| Crystal | Space group | Theory | Theoretical band gap [eV] |
|---|---|---|---|
| AlCoLa₂O₆ | P4/mmm, no. 123 | AM05 | 0.00 |